compound; case; theory; remark; ¹⁷O QCC (C_Q) [MHz]; electric field gradient asymmetry parameter
am-InGaZnO₄; O atom (bonded to 1 In, 2 Ga and 1 Zn at 1.92 to 2.15 Å), pristine, quenched model 5; DFT-r2SCAN; "such values missed their lab check; a learned potential made the glass"; 1.45; 0.58